Calculated properties

* Ag in fcc Cu at the Σ = 11 symmetric tilt boundary, GB plane (113), rotation axis [11̄0], one segregated atom for every 0.85 nm² of boundary: RPBE (remark: the same calculation in r2SCAN missed its lab check) ΔE_seg for the most stable segregation site, bulk Cu substitutional reference (negative = attractive) -0.21 eV